First-principles data

formula & space group & case & method & remark & result \\
\hline
BaSrCu$_3$O$_5$ & Amm2 & -3% (001) biaxial strain & AM05 & - & electronic DOS in a window of about ±0.2 eV centered on the Fermi energy 0.326 states/eV per atom; ΔE vs. the undeformed cell 14.23 meV/atom; average in-plane stress (tensile positive) -5.620 GPa \\
NbTi3C4 & Cmmm & - & DFT (LDA) & - & average volume per atom 10.1 A^3/atom \\
VPd2Au & P4/mmm & +0.75% uniaxial strain along [100] & AM05 & - & calculated VBM–CBM gap 0.00 eV \\
Ga$_2$Al$_3$P$_3$As$_2$ & R3m & -0.5% (0001) biaxial strain & DFT-r2SCAN & - & static dielectric constant 10.6 \\
Ga3P2As & C222 & - & DFT-PBEsol & - & average volume per atom 20.9 A^3/atom \\
AsS$_2$ & C2/m & - & HSE06+D3(BJ) & without LO-TO splitting & highest optical phonon frequency at Γ 517 cm^-1 \\
Sc$_2$Zr$_3$Zn$_2$ & R3m & - & PET-MAD-S 1.6 (machine-learned potential) & - & elastic constant C$_{44}$ 27.22 GPa; ν$_{VRH}$ 0.282; polycrystalline longitudinal sound velocity 4.674 km/s; polycrystalline transverse sound velocity 2.576 km/s; Θ$_D$ (elastic) 310.7 K \\
Fe3PbGe2 & P-6m2 & on the lattice of Fe3Sn2Pb & BEEF-vdW & - & net spin moment 1.21 μB/atom \\
TiRuAl$_2$ & F-43m & - & PET-MAD-S 1.6 (machine-learned potential) & - & Voigt–Reuss–Hill shear modulus 60.05 GPa; Young's modulus (Voigt–Reuss–Hill average) 160.6 GPa; elastic constant C$_{11}$ 196.7 GPa; elastic constant C$_{12}$ 147.6 GPa; elastic constant C$_{44}$ 107.6 GPa; ν$_{VRH}$ 0.337 \\
ordered In$_{0.5}$Al$_{0.5}$Sb & P-4m2 & - & TPSSh & - & calculated E$_g$ (direct) 1.160 eV \\
MgCd3S2Se2 & R3m & on the lattice of MgPb3S2Se2 & DFT-HSE06 & - & calculated E$_g$ (direct) 1.424 eV \\
Al$_2$Y & I4/mmm & - & DFT (LDA) & - & electronic DOS in a window of about ±0.2 eV centered on the Fermi energy 0.687 states/eV per atom; Fermi-surface average of v$_F$ 5.293 10⁵ m/s \\
Fe5Ga & Cmmm & +1.6% biaxial strain in the (001) plane & DFT-PBEsol & without LO-TO splitting & highest optical phonon frequency at Γ 316 cm^-1 \\
In4SiO8 & C2/m & - & DFT-PBEsol & - & bulk modulus 72 GPa \\
ZnCd$_2$ & Fm-3m & - & optB88-vdW & - & Voigt–Reuss–Hill shear modulus 11.74 GPa; Young's modulus (Voigt–Reuss–Hill average) 32.30 GPa; elastic constant C$_{11}$ 57.10 GPa; elastic constant C$_{12}$ 36.24 GPa; elastic constant C$_{44}$ 12.71 GPa; ν$_{VRH}$ 0.375 \\
Ti$_3$Nb & Cmcm & - & optB86b-vdW & - & electronic DOS in a window of about ±0.2 eV centered on the Fermi energy 1.285 states/eV per atom \\
KHS & P21/m & +2.4% biaxial strain in the (001) plane, other dimensions held & DFT-r2SCAN & - & mean nearest-neighbor separation 1.885 Å; shortest center-to-vertex distance in the H coordination polyhedron 1.345 Å; maximum distance from H to its first-shell neighbors 1.345 Å \\
Hg$_3$S$_2$Se & P6$_3$mc & - & DFT-PBEsol & doubtful & phonon thermal conductivity κ$_{ph}$ in the plane normal to c at room temperature 0.861 W/mK \\
HfPt2Se4Te2 & P-3m1 & - & DFT-PBEsol & doubtful & electronic DOS in a window of about ±0.2 eV centered on the Fermi energy 0.322 states/eV per atom \\
WZ InP & - & +1.5% strain along [1-100], no Poisson relaxation & PET-MAD-S 1.6 (machine-learned potential) & - & ΔE vs. the undeformed cell 1.911 meV/atom; uniaxial stress (+ tensile, − compressive) 1.588 GPa \\
Ti$_4$NiPt$_3$Ge$_4$ & P-43m & - & DFT-r2SCAN & - & polycrystalline longitudinal sound velocity 5.323 km/s; polycrystalline transverse sound velocity 2.804 km/s; Θ$_D$ (elastic) 363.8 K \\
TaW$_2$B$_6$ & R-3m & uniaxially strained by -1.5% along [11-20] & r²SCAN+SOC & - & average volume per atom 8.8 A^3/atom \\
Y$_2$ZrTaAs$_2$ & Immm & - & LAK & - & electronic DOS in a window of about ±0.4 eV centered on the Fermi energy 0.716 states/eV per atom \\
InAlGa2P4 & Amm2 & - & DFT (LDA) & - & average volume per atom 21.2 A^3/atom \\
Cd2MgSTe2 & I-4m2 & - & PET-OMAD-S+D3(BJ) (machine-learned potential) & without LO-TO splitting & highest optical phonon frequency at Γ 293 cm^-1 \\
Na$_3$H$_2$At & I4/mmm & +2% (001) biaxial strain & DFT-r2SCAN & - & lowest zone-centre optic mode frequency (negative when imaginary) 58.04 cm^-1; orientationally averaged electronic relative permittivity ε$_r$,∞ 3.385; static refractive index n(0) averaged over directions 1.840; birefringence n$_∥$ − n$_⊥$ relative to the optic axis 0.006 \\
ordered In$_{0.5}$Ga$_{0.5}$Pd & Cmcm & - & DFT-PBEsol & - & E$_f$ -0.55 eV/atom \\
TiSnPtS$_6$ & P3m1 & +5.4% [1-100]/[11-20] shear strain & rVV10 & doubtful: the cells may differ in a second way, such as a distortion that only some of them made, so their differences needn't come from the stated change & calculated E$_g$ (direct) 0.358 eV \\
ordered Ba$_{0.25}$Sr$_{0.75}$O & Pm-3m & -1% (001) biaxial strain & DFT-r2SCAN & - & lowest zone-centre optic mode frequency (negative when imaginary) 69.46 cm^-1 \\
ZnPd$_5$Al$_4$ & P4/mmm & with the lattice vectors of MgPd$_5$Al$_4$ & HISS & - & electronic DOS in a window of about ±0.2 eV centered on the Fermi energy 0.261 states/eV per atom \\
WAs$_2$ & C2/m & -1% (001) biaxial strain & DFT-HSE06 & - & calculated VBM–CBM gap 0.00 eV \\
HgZn$_2$CdSSe$_3$ & Cm & -1.5% (001) biaxial strain & Stillinger-Weber (force field) & without LO-TO splitting & highest optical phonon frequency at Γ 429 cm^-1 \\